1. Pt3PdSe8 (space group No. 166): rVV10 lowest zone-center optical phonon frequency (negative if imaginary) 74.74 cm^-1
2. Sc4Pd2AgGa (space group No. 166), neutral Sc_Pd, supercell size: 32 atoms: PBEsol density of states N(E) averaged over approximately E_F ± 0.4 eV 0.878 states/eV per atom
3. TiRh5Zn2 (space group No. 139), (100) slab, film 9.8 angstroms in thickness: PBEsol specific surface energy 2.4 J m-2
4. Ca4IrO6 (space group No. 167), Cr_Ir, 1 out of 4: HSE06 calculated max. energy gap near E_F 1.887 eV, calculated highest occupied to lowest unoccupied eigenvalue gap 0.292 eV, M_tot per cell 7 Bohr magnetons, highest spin magnetic moment among all atomic sites 2.809 Bohr magnetons
5. Ni3Ge, slab cut parallel to the (100) plane, thickness ≈ 9 Å: PBEsol density of states N(E) averaged over approximately E_F ± 0.2 eV 0.956 states/eV per atom
6. cubic BaMoO3, Ti_Ba, 1 out of 8: r²SCAN (remark: doubtful: the cell's symmetry or starting geometry may have kept it from a lower structure) density of states N(E) averaged over approximately E_F ± 0.4 eV 0.378 states/eV per atom, spin polarization ratio near the Fermi energy 0.90 %, M_tot per cell 2.047 Bohr magnetons, highest spin magnetic moment among all atomic sites 1.806 Bohr magnetons
7. YInSe2 (space group No. 160): r²SCAN lattice constant a 4.120 angstrom, lattice constant c 23.54 angstrom
8. Y2IrAuC (space group No. 123): HSE06 density of states N(E) averaged over approximately E_F ± 0.4 eV 0.270 states/eV per atom, Hill-averaged shear modulus G_H 65.94 GPa, polycrystalline Young's modulus (Hill) 169.2 GPa, stiffness matrix element C11 217.8 GPa, stiffness matrix element C12 45.07 GPa, stiffness matrix element C13 61.19 GPa
9. Ni2PTe2 (space group No. 194), Al_Ni, 1 out of 12: vdW-DF2 (remark: doubtful: it includes the strain energy of another functional's geometry) substitution energy E_sub -0.8 eV
10. Pd8SbP2 (space group No. 12), (100) slab, film 3.5 angstroms in thickness: v2-sregTM density of states N(E) averaged over approximately E_F ± 0.2 eV 0.798 states/eV per atom
11. Nb3Mo2 (space group No. 139), neutral V_Nb (14-fold site), supercell size: 25 atoms: r²SCAN (remark: doubtful: the result may have an error that comes from the set-up or the analysis) average outward displacement of the defect's nearest neighbors -0.022 angstrom
12. RuInO4 (space group No. 13), (010) slab, film 11.4 angstroms in thickness: HSE06 (remark: not the ground state; doubtful: two programs disagree under PBEsol) net magnetic moment μ 0.5 Bohr magnetons per atom